First-principles data

| Formula | System | Theory | Remark | Free energy change of the reaction at 25 °C with every gaseous species at 1 bar [eV] | Free energy change of the reaction at 400 °C with every gaseous species at 1 bar [eV] | Free energy change of the reaction at 900 °C with every gaseous species at 1 bar [eV] |
|---|---|---|---|---|---|---|
| amorphous-phase As2Se3 | reaction As-Se + HCl → As-Cl + H-Se of one molecule with one As-Se bond, local geometry of one site picked for low-energy transition and final states: 2.43 Å bond from the attacked As (3 Se ligands) to the leaving Se (bound to 2 As, 88° apart) | r2SCAN+rVV10 | this method missed its lab check on reaction energies; a learned potential made the glass | 0.18 | 0.70 | 1.36 |
| amorphous SiO2 (low density) | reaction Si-O + HCl → Si-Cl + H-O of one molecule with one Si-O bond, for one 1.62 Å Si–O bond chosen for its low-energy transition state, attacked Si coordinated by 4 O, leaving O by 2 Si, Si–O–Si angle 123° | r2SCAN+rVV10 | this method missed its lab check on reaction energies; the glass is a bond-switching model; the attacked bond doesn't fully break | 1.03 | 1.60 | 2.32 |